DFT results

hafnium silicate (HfSiO4) [Cmmm], (010) slab, 6.5 Å film
functional: DFT-LDA
conduction band minimum below the vacuum level: 5.72 eV

Cd4S3Se [Cm], (010) surface, 4.2 Å film
functional: DFT (PBE)
conduction band minimum below the vacuum level: 3.80 eV

(010) InGa2N3 surface [Imm2], 20.0 Å film
functional: DFT (PBE)
conduction band minimum below the vacuum level: 5.10 eV

4H-cadmium iodide, free-standing 2D crystal, 2 layers
functional: HSE06@PBE
conduction band minimum below the vacuum level: 3.66 eV

Al2SeS, Sb incorporated on the Se sublattice (Sb_Se) in a sheet, 1 in 9
functional: HSE06 hybrid DFT
conduction band minimum below the vacuum level: 5.37 eV

(010) Ga2AlAsSb2 surface [Imm2], 4.2 Å film
functional: HSE06 hybrid DFT
conduction band minimum below the vacuum level: 3.57 eV

(010) Sn2Sb2Se5 surface [Cm], 5.9 Å film
functional: r2SCAN meta-GGA
conduction band minimum below the vacuum level: 3.60 eV

InAlP2 [P3m1], (11-20) surface, 8.0 Å film
functional: DFT (PBEsol)
conduction band minimum below the vacuum level: 3.92 eV

WMoTe4 [Pmma], free-standing 2D crystal, 2 layers
functional: rev-vdW-DF2
conduction band minimum below the vacuum level: 3.98 eV

(001) rock-salt silver chloride surface [Fm-3m], 14.0 Å film
functional: DFT (PBEsol)
conduction band minimum below the vacuum level: 4.26 eV
experiment: AgCl (Fm-3m): electron affinity 3 eV

GeSSe, free-standing 2D crystal
functional: HSE06 hybrid DFT
remark: doubtful
conduction band minimum below the vacuum level: 5.78 eV

α-cristobalite GeO2 [P41212], (001) surface, 9.1 Å film
functional: PBE+D3(BJ)
conduction band minimum below the vacuum level: 5.95 eV